DFT results

low-density a-InGaZnO4 (ρ = 4.75 g/cm³), In atom (bonded to 5 O at 2.08 to 2.13 Å), defect-free, quenched sample 7
functional: LAK on r2SCAN geometries
remark: such values missed their lab check, which had only other elements; a learned potential made the glass
indium-115 quadrupolar coupling C_Q: 131 MHz